MgNi3F8 [R-3m, #166]; r2SCAN+U+rVV10; mean Mg on-site force constant 187 N/m; mean Ni on-site force constant 241 N/m; mean F on-site force constant 133 N/m
BaSrAuSb [F-43m, #216]; r2SCAN+rVV10; mean Ba on-site force constant 62 N/m; mean Sr on-site force constant 45 N/m; mean Au on-site force constant 16 N/m; mean Sb on-site force constant 67 N/m
La2P3N7 [C2/c, #15]; r2SCAN; mean La on-site force constant 179 N/m; mean P on-site force constant 721 N/m; mean N on-site force constant 371 N/m
La3YO6 [R-3]; r2SCAN; mean La on-site force constant 206 N/m; mean Y on-site force constant 230 N/m; mean O on-site force constant 124 N/m